Simulation summary

crystal, space group, case, theory, average outward movement of the atoms coordinating the defect site [Å], maximum displacement of a host atom from its unrelaxed position [Å]
rhombohedral Ba2Pd6AuB, R-3m, "neutral vacancy on the B sublattice (VB), 40-atom cell", r²SCAN, -0.064, 0.093
trigonal Sr3NbAl2O9, P-3m1, "neutral Sr on the Al site (SrAl), 45-atom cell", r²SCAN, 0.260, 0.568
triclinic SrMg2Sn4, P-1, "neutral vacancy on the Mg sublattice (VMg), 28-atom cell", r²SCAN, -0.020, 0.290
monoclinic In7GaAsSb7, Cm, "neutral vacancy on the Sb sublattice (VSb) (site 6 of 7), 48-atom cell", GGA-PBEsol, -0.409, 1.276
orthorhombic HMnNiO3, Cmc21, "neutral vacancy on the Mn sublattice (VMn), 24-atom cell", r²SCAN, 0.135, 0.326
rhombohedral Co2PdNiTe6, R3, "neutral vacancy on the Te sublattice (VTe) (site 2 of 2), 30-atom cell", GGA-PBEsol, 0.115, 0.230
monoclinic NbSn2S4Se2, C2/m, "neutral vacancy on the S sublattice (VS) (next to 3 Sn), 27-atom cell", r²SCAN+D3(BJ), 0.034, 0.552
tetragonal InGa2AlAs4, I-4, "neutral Ga on the Al site (GaAl), 32-atom cell", r²SCAN, 0.003, 0.006
Hf3Zr3GaBi2, P-62m, "neutral Bi vacancy, 27-atom cell", r²SCAN, -0.045, 0.132
orthorhombic TaFeAs, Pnma, "neutral vacancy on the Fe sublattice (VFe), 24-atom cell", r²SCAN, -0.110, 0.153
La3ScO6, R-3, "neutral Sc vacancy (site 1 of 2), 40-atom cell", r²SCAN, 0.267, 0.268
hexagonal HfFePd6, P63/mmc, "neutral vacancy on the Hf sublattice (VHf), 32-atom cell", r²SCAN, -0.026, 0.145